Calculated properties

Crystal & Space group & Case & Functional & Electron affinity [eV] & observed \\
\hline
AlB3N4 & - & free-standing 2D crystal & HSE06@PBE & 1.29 & - \\
RbNaClI & No. 99 & (110) slab, slab thickness = 12.9 Å & PBEsol & 1.93 & - \\
Hf2ZrSe6 & No. 148 & free-standing 2D crystal, 1 ML & PBE+D3(BJ) & 5.03 & - \\
aluminum oxide & No. 152 & (0001) slab, slab thickness = 8.3 Å & PBEsol & 3.50 & Al2O3 (amorphous): electron affinity = 3 eV \\